Simulation summary

| crystal | symmetry | system | measured | method | result |
|---|---|---|---|---|---|
| CaF2-type NiSi2 | - | -2.25% [001] uniaxial strain | - | DFT-r2SCAN | resistivity–mean free path product in the basal plane 13.25 10⁻¹⁶ Ω m²; (ρλ)_c 15.21 10⁻¹⁶ Ω m²; strain energy per atom 2.110 meV atom⁻¹; uniaxial stress (+ tensile, − compressive) -1.940 GPa |
| D022 TiAl3 | I4/mmm, no. 139 | - | - | DFT-PBEsol | resistivity–mean free path product in the basal plane 13.98 10⁻¹⁶ Ω m²; (ρλ)_c 14.89 10⁻¹⁶ Ω m² |
| rocksalt TiN | Fm-3m, no. 225 | uniaxial ε_[111] = +2.4%, ε⊥ = 0 | - | optB88-vdW | resistivity–mean free path product in the basal plane 6.051 10⁻¹⁶ Ω m²; (ρλ)_c 6.448 10⁻¹⁶ Ω m²; strain energy per atom 7.713 meV atom⁻¹; uniaxial stress (+ tensile, − compressive) 11.33 GPa |
| NiCuAl3 | P3m1 | - | - | DFT-r2SCAN | resistivity–mean free path product in the basal plane 13.64 10⁻¹⁶ Ω m²; (ρλ)_c 18.54 10⁻¹⁶ Ω m²; Poisson's ratio νH in the Hill approximation 0.215; longitudinal sound speed in the polycrystalline material 7.293 km s⁻¹; transverse sound velocity vt of the polycrystalline aggregate 4.394 km s⁻¹; θD from elastic constants 600.4 K |
| hcp Ca | P63/mmc | started as Cmcm | - | DFT-r2SCAN | resistivity–mean free path product in the basal plane 18.34 10⁻¹⁶ Ω m²; (ρλ)_c 14.23 10⁻¹⁶ Ω m²; ΔE vs. FCC 6.44 meV atom⁻¹ |
| hexagonal close-packed Zn | - | P = 15 GPa | - | DFT-r2SCAN | resistivity–mean free path product in the basal plane 11.11 10⁻¹⁶ Ω m²; (ρλ)_c 6.325 10⁻¹⁶ Ω m² |
| B2 AuZn | Pm-3m, no. 221 | uniaxial ε_[111] = +1%, ε⊥ = 0 | - | DFT-PBEsol | resistivity–mean free path product in the basal plane 8.185 10⁻¹⁶ Ω m²; (ρλ)_c 8.069 10⁻¹⁶ Ω m²; strain energy per atom 1.091 meV atom⁻¹; uniaxial stress (+ tensile, − compressive) 2.186 GPa |
| AlB2-type MgB2 | P6/mmm | at 10 GPa | - | DFT-PBEsol | resistivity–mean free path product in the basal plane 8.018 10⁻¹⁶ Ω m²; (ρλ)_c 9.722 10⁻¹⁶ Ω m² |
| NbRuRhAl | P4mm | - | - | DFT-r2SCAN | resistivity–mean free path product in the basal plane 10.34 10⁻¹⁶ Ω m²; (ρλ)_c 12.23 10⁻¹⁶ Ω m² |
| tetragonal ZrH2 | - | P = 8 GPa | - | DFT-r2SCAN | resistivity–mean free path product in the basal plane 19.59 10⁻¹⁶ Ω m²; (ρλ)_c 17.94 10⁻¹⁶ Ω m² |
| AlB2-type NbB2 | - | -1% [0001] uniaxial strain | - | DFT-PBEsol | resistivity–mean free path product in the basal plane 6.366 10⁻¹⁶ Ω m²; (ρλ)_c 5.702 10⁻¹⁶ Ω m²; strain energy per atom 1.183 meV atom⁻¹; uniaxial stress (+ tensile, − compressive) -3.607 GPa |
| AlWCO | P3m1, no. 156 | - | - | DFT-r2SCAN | resistivity–mean free path product in the basal plane 12.46 10⁻¹⁶ Ω m²; (ρλ)_c 27.65 10⁻¹⁶ Ω m² |
| fluorite-type NbH2 | - | -1.2% [001] uniaxial strain | - | DFT-r2SCAN | resistivity–mean free path product in the basal plane 7.862 10⁻¹⁶ Ω m²; (ρλ)_c 8.582 10⁻¹⁶ Ω m²; strain energy per atom 0.693 meV atom⁻¹; uniaxial stress (+ tensile, − compressive) -2.367 GPa |
| δ-TiH2 | Fm-3m, no. 225 | -4.5% equibiaxial strain in (001) | - | DFT (LDA) | resistivity–mean free path product in the basal plane 16.02 10⁻¹⁶ Ω m²; (ρλ)_c 22.70 10⁻¹⁶ Ω m²; strain energy per atom 1.858 meV atom⁻¹; mean biaxial stress (tension positive) -4.050 GPa |
| rocksalt ScS | Fm-3m, no. 225 | +2% equibiaxial strain in (111) | - | DFT-PBE | resistivity–mean free path product in the basal plane 8.907 10⁻¹⁶ Ω m²; (ρλ)_c 8.748 10⁻¹⁶ Ω m² |
| AuCu3-type LaPd3 | - | -2.4% equibiaxial strain in (001) | - | DFT-r2SCAN | resistivity–mean free path product in the basal plane 19.06 10⁻¹⁶ Ω m²; (ρλ)_c 18.14 10⁻¹⁶ Ω m²; strain energy per atom 11.22 meV atom⁻¹; mean biaxial stress (tension positive) -4.470 GPa |
| kotulskite (PdTe) | P63/mmc | -3.6% uniaxial strain along [0001], other dimensions held | - | DFT-r2SCAN | resistivity–mean free path product in the basal plane 11.43 10⁻¹⁶ Ω m²; (ρλ)_c 6.689 10⁻¹⁶ Ω m²; strain energy per atom 14.35 meV atom⁻¹; uniaxial stress (+ tensile, − compressive) -6.217 GPa |
| TiMoC | R3m | - | - | DFT-r2SCAN | resistivity–mean free path product in the basal plane 14.87 10⁻¹⁶ Ω m²; (ρλ)_c 12.24 10⁻¹⁶ Ω m² |
| bcc Rb | - | -0.8% equibiaxial strain in (001) | - | PBE+SOC | resistivity–mean free path product in the basal plane 22.23 10⁻¹⁶ Ω m²; (ρλ)_c 22.38 10⁻¹⁶ Ω m²; strain energy per atom 0.142 meV atom⁻¹; mean biaxial stress (tension positive) -0.050 GPa |
| AlB2-type YB2 | P6/mmm, no. 191 | P = 6 GPa | - | BLYP | resistivity–mean free path product in the basal plane 10.86 10⁻¹⁶ Ω m²; (ρλ)_c 14.68 10⁻¹⁶ Ω m² |
| niobium carbide (Nb2C) | P-3m1, no. 164 | - | Nb2C (phase not stated): Debye temperature 411 K | DFT-PBEsol | resistivity–mean free path product in the basal plane 19.44 10⁻¹⁶ Ω m²; (ρλ)_c 19.55 10⁻¹⁶ Ω m²; Poisson's ratio νH in the Hill approximation 0.387; longitudinal sound speed in the polycrystalline material 6.251 km s⁻¹; transverse sound velocity vt of the polycrystalline aggregate 2.683 km s⁻¹; θD from elastic constants 376.2 K |
| zirconium vanadium boride (ZrVB2) | P4/mmm, no. 123 | in the ZrVC2 lattice | - | DFT-PBEsol | resistivity–mean free path product in the basal plane 9.101 10⁻¹⁶ Ω m²; (ρλ)_c 8.439 10⁻¹⁶ Ω m² |
| nickeline (NiAs) | P6_3/mmc, no. 194 | P = 15 GPa | - | DFT-r2SCAN | resistivity–mean free path product in the basal plane 9.059 10⁻¹⁶ Ω m²; (ρλ)_c 7.753 10⁻¹⁶ Ω m² |
| NbWRhAl | P4mm | - | - | DFT-r2SCAN | resistivity–mean free path product in the basal plane 9.338 10⁻¹⁶ Ω m²; (ρλ)_c 18.25 10⁻¹⁶ Ω m² |